Computed values

binary-encounter-Bethe (BEB) theory on Hartree-Fock orbitals with an ωB97M-V threshold gives gaseous Ru(CO)2(PF3) (name: dicarbonyl(trifluorophosphine)ruthenium) (remark: not checked against measurements; Hartree-Fock's electronic state may differ from DFT's) an electron-impact total ionization cross section (TICS) at 8 eV of 0.00810 Å², an electron-impact total ionization cross section (TICS) at 10 eV of 0.379 Å², an electron-impact total ionization cross section (TICS) at 12 eV of 1.05 Å², an electron-impact total ionization cross section (TICS) at 15 eV of 2.17 Å², an electron-impact total ionization cross section (TICS) at 20 eV of 4.22 Å² and an electron-impact total ionization cross section (TICS) at 30 eV of 8.79 Å².
binary-encounter-Bethe (BEB) theory on Hartree-Fock orbitals with an ωB97M-V threshold predicts that gaseous TiF (name: titanium monofluoride) (remark: not checked against measurements; Hartree-Fock's electronic state may differ from DFT's) has an electron-impact total ionization cross section (TICS) at 8 eV of 0.343 Å², an electron-impact total ionization cross section (TICS) at 10 eV of 0.907 Å², an electron-impact total ionization cross section (TICS) at 12 eV of 1.41 Å², an electron-impact total ionization cross section (TICS) at 15 eV of 2.01 Å², an electron-impact total ionization cross section (TICS) at 20 eV of 2.97 Å² and an electron-impact total ionization cross section (TICS) at 30 eV of 4.10 Å².
binary-encounter-Bethe (BEB) theory on Hartree-Fock orbitals with an ωB97M-V threshold gives gaseous P(vinyl)2 (name: divinylphosphorus) (remark: not checked against measurements) an electron-impact total ionization cross section (TICS) at 8 eV of 0.100 Å², an electron-impact total ionization cross section (TICS) at 10 eV of 0.440 Å², an electron-impact total ionization cross section (TICS) at 12 eV of 1.12 Å², an electron-impact total ionization cross section (TICS) at 15 eV of 2.67 Å², an electron-impact total ionization cross section (TICS) at 20 eV of 5.42 Å² and an electron-impact total ionization cross section (TICS) at 30 eV of 9.44 Å².
binary-encounter-Bethe (BEB) theory on Hartree-Fock orbitals with an ωB97M-V threshold predicts that gaseous HfH(NMe2) (name: (dimethylamido)hydridohafnium) (remark: not checked against measurements; Hartree-Fock's electronic state may differ from DFT's; the spin-orbit correction may lower a closed shell slightly too much) has an electron-impact total ionization cross section (TICS) at 8 eV of 0.754 Å², an electron-impact total ionization cross section (TICS) at 10 eV of 1.74 Å², an electron-impact total ionization cross section (TICS) at 12 eV of 2.86 Å², an electron-impact total ionization cross section (TICS) at 15 eV of 4.57 Å², an electron-impact total ionization cross section (TICS) at 20 eV of 7.39 Å² and an electron-impact total ionization cross section (TICS) at 30 eV of 11.0 Å².
binary-encounter-Bethe (BEB) theory on Hartree-Fock orbitals with an ωB97M-V threshold gives gaseous Mg(allyl) (name: (allyl)magnesium) (remark: not checked against measurements) an electron-impact total ionization cross section (TICS) at 8 eV of 0.531 Å², an electron-impact total ionization cross section (TICS) at 10 eV of 1.75 Å², an electron-impact total ionization cross section (TICS) at 12 eV of 2.75 Å², an electron-impact total ionization cross section (TICS) at 15 eV of 4.12 Å², an electron-impact total ionization cross section (TICS) at 20 eV of 6.37 Å² and an electron-impact total ionization cross section (TICS) at 30 eV of 9.20 Å².
binary-encounter-Bethe (BEB) theory on Hartree-Fock orbitals with an ωB97M-V threshold predicts that gaseous HfCl(OMe)2 (name: chlorodimethoxohafnium) (remark: not checked against measurements; Hartree-Fock's electronic state may differ from DFT's) has an electron-impact total ionization cross section (TICS) at 8 eV of 0.253 Å², an electron-impact total ionization cross section (TICS) at 10 eV of 0.645 Å², an electron-impact total ionization cross section (TICS) at 12 eV of 0.965 Å², an electron-impact total ionization cross section (TICS) at 15 eV of 2.59 Å², an electron-impact total ionization cross section (TICS) at 20 eV of 5.77 Å² and an electron-impact total ionization cross section (TICS) at 30 eV of 10.6 Å².
binary-encounter-Bethe (BEB) theory on Hartree-Fock orbitals with an ωB97M-V threshold predicts that gaseous HfF2(NMe2) (name: (dimethylamido)difluorohafnium) (remark: not checked against measurements; Hartree-Fock's electronic state may differ from DFT's) has an electron-impact total ionization cross section (TICS) at 8 eV of 0.182 Å², an electron-impact total ionization cross section (TICS) at 10 eV of 0.566 Å², an electron-impact total ionization cross section (TICS) at 12 eV of 1.11 Å², an electron-impact total ionization cross section (TICS) at 15 eV of 1.94 Å², an electron-impact total ionization cross section (TICS) at 20 eV of 4.21 Å² and an electron-impact total ionization cross section (TICS) at 30 eV of 8.18 Å².
binary-encounter-Bethe (BEB) theory on Hartree-Fock orbitals with an ωB97M-V threshold predicts that gaseous Rh(C5Me5)(CO) (name: carbonyl(pentamethylcyclopentadienyl)rhodium) (remark: not checked against measurements; Hartree-Fock's electronic state may differ from DFT's; a ground state's spin is unsure) has an electron-impact total ionization cross section (TICS) at 8 eV of 0.603 Å², an electron-impact total ionization cross section (TICS) at 10 eV of 1.43 Å², an electron-impact total ionization cross section (TICS) at 12 eV of 2.68 Å², an electron-impact total ionization cross section (TICS) at 15 eV of 5.11 Å², an electron-impact total ionization cross section (TICS) at 20 eV of 11.5 Å² and an electron-impact total ionization cross section (TICS) at 30 eV of 21.3 Å².